DFT results

[r²SCAN+rVV10] clean (0001) face of Al₂O₃ in the alpha phase, surface O atom (bonded to Al, and to Mo of the adsorbate; 0.9 Å above the adsorbate-free surface's top heavy atom) beside intact adsorbed MoOCl4, surface coverage 0.73 nm⁻² (remark: partly dissociated, with a bond stretched by over 18%; a bond of the surface opens): d_O-Al = 1.90 Å, O–Mo(ads) bond length = 1.79 Å
[r²SCAN+rVV10] (101̄0)-oriented AlN whose outermost Al atoms each carry one OH and whose outermost N atoms each carry one H, surface O atom (bonded to Al, and to Si of the adsorbate; level with the adsorbate-free surface's top heavy atom) beside the adsorbed product of the step O-H* + SiMe3(NMe2) → O-SiMe3* + HNMe2, surface coverage 1.08 nm⁻² (remark: the surface is metastable, as it has a lower form; the product may have lower forms): d_O-Al = 1.72 Å, O–Si(ads) bond length = 1.64 Å